Q: What does r2SCAN give for a disordered solid solution of ZnTi$_x$Ge$_{1-x}$O$_3$ (x = 0.125) (space group R-3)?
A: The cell volume per atom is 9.9 A^3/atom.

Q: What does r2SCAN+rVV10 give for CaPb$_3$Br$_8$ (space group R-3m)?
A: The cell volume per atom is 34.5 A^3/atom.